[r2SCAN+rVV10] monoclinic SnGeS3 (P21/c), self-localized hole (remark: no self-trapped carrier was found): polaron stabilization energy = 0.00 eV
[HSE] monoclinic HfO2 (P21/c), S on O's site next to Ti on Hf's site: double acceptor level (-1/-2) above Ev = 5.23 eV, double acceptor level (-1/-2) below Ec = 0.46 eV
[r²SCAN] CaYCuS3 (Cmcm), (010) surface, ending in Ca over 2 S, from the bulk band edges: electron affinity χ = 1.97 eV
[r²SCAN] hexagonal Sr2Zn2Sb2O (P63/mmc), (10-11) surface plane, outermost layer half a plane of SrZn2, subsurface O, from the bulk band edges: E_vac − E_VBM = 3.10 eV
[r2SCAN+U] monoclinic lithium manganese oxide (C2/m), (100) surface plane, outermost layer Li, subsurface 2 O, from the bulk band edges: E_vac − E_VBM = 4.78 eV
[r2SCAN+rVV10 with HSE06 band edges] monoclinic Sr2ZnBiP (P21/m): p-type Fermi-level pinning energy relative to the valence band maximum = -0.59 eV, n-type Fermi-level limit below the conduction band edge = -0.15 eV
[r2SCAN+U] beta-nickel pyrophosphate, (11-1) surface plane, outermost layer 2 O, subsurface P, from the bulk band edges: electron affinity χ = 5.45 eV
[r2SCAN with HSE06 band edges] ReO3-type scandium fluoride, point defect H_i: transition level (+1/-1) above Ev = 6.09 eV, transition level (+1/-1) below Ec = 2.71 eV
[r²SCAN] rhombohedral Sc4S (R-3m), (01-15) surface plane, outermost layer Sc, subsurface Sc2S: vacuum work function = 3.63 eV
[r²SCAN] triclinic strontium diselenite (P-1), (100) surface plane, outermost layer O, subsurface O and 2 Se: occupied surface-state energy referenced to the valence band top = 0.19 eV, half the trace of the surface stress tensor (tensile positive) = 0.3 N/m
[DD-RSH-CAM] In3GaP4 (P-43m), Sn on In's site: donor level (+1/0) above Ev = 1.62 eV, donor level (+1/0) below Ec = 0.00 eV
[r2SCAN with HSE06 band edges] orthorhombic MgScGaO4 (Imma), point defect V_Ga, at the allowed chemical potentials that minimize its formation energy: charge-state +3 formation energy (EF at the VB maximum) = 2.88 eV, charge-state +1 formation energy (EF at the VB maximum) = 4.36 eV, charge-state -2 formation energy (EF at the VB maximum) = 9.27 eV, charge-state -3 formation energy (EF at the VB maximum) = 11.90 eV
[r2SCAN with HSE06 band edges] double perovskite lanthanum magnesium titanate, point defect F_O, Wyckoff position 4e at (0.33, 0.22, 0.04) (remark: further charges may be stable): donor level (+1/0) above Ev = 4.10 eV, donor level (+1/0) below Ec = 0.84 eV
[r²SCAN] M-type LuTaO4 (C2/c): E_form = -3.52 eV/atom
[r2SCAN with HSE06 band edges] orthorhombic BaAu2P4 (Fddd), point defect V_P, at the allowed chemical potentials that minimize its formation energy: defect formation enthalpy with the Fermi energy at midgap = 1.51 eV
[r2SCAN with HSE06 band edges] ZnSnP14 (Pnma), Ge on P's site, site 8d at 0.02 0.58 0.85 (remark: further charges may be stable): acceptor level (0/-1) above Ev = 0.56 eV, acceptor level (0/-1) below Ec = 1.33 eV
[r2SCAN+U] monoclinic AgNi(CO3)2 (C2/c), (22-1) surface plane, outermost layer O, subsurface O and 2 O, from the bulk band edges: electron affinity χ = 6.13 eV
[HSE] CuAu-type InGaAs2, S_As-Be_Ga associate, atomically ordered alloy: pairing energy (Fermi energy at the valence band edge, positive = bound) = 0.39 eV, pairing energy (Fermi energy at mid-gap, positive = bound) = 0.39 eV, pairing energy (Fermi energy at the conduction band edge, positive = bound) = 0.39 eV, pairing energy (neutral defects, positive = bound) = 1.02 eV
[r2SCAN with HSE06 band edges] kyanite (Al2SiO5) (P-1), Al vacancy, site 2i at 0.04 0.32 0.3 (remark: further charges may be stable): emission FWHM at 300 K for electron capture in charge state -2 = 0.84 eV
[r²SCAN] rhombohedral Ti2CO (R3m), (01-15) surface plane, outermost layer O, subsurface TiC and, on the other side, outermost layer Ti, subsurface TiC: surface energy γ̄ (mean of top and bottom surfaces) = 1.87 J/m², mean direction-averaged surface stress (tensile positive) = 3.9 N/m
[HSE] zinc-blende indium phosphide (F-43m), Cd_In-C_P associate (remark: C_P–Cd_In(+2) can rearrange into a lower defect; the host may rearrange around C_P–Cd_In(+2); C_P–Cd_In can rearrange into a lower defect): pairing energy (Fermi energy at the valence band edge, positive = bound) = 0.41 eV
[r²SCAN] tetragonal Zn3BeS4 (I-42m), (Be_Zn + Zn_Be) defect complex, charge: 0: ΔE for site exchange of a nearby atom pair = 0.11 eV
[r²SCAN] rhombohedral Sr7Zr(BO3)6 (R-3), (10-11) surface plane, outermost layer Sr, subsurface O, from the bulk band edges: electron affinity χ = 0.24 eV
[HSE] c-indium oxide, F_i-Ge_In associate (remark: Ge_In–F_i can rearrange into a lower defect): donor level (+1/0) above Ev = 0.69 eV, donor level (+1/0) below Ec = 1.91 eV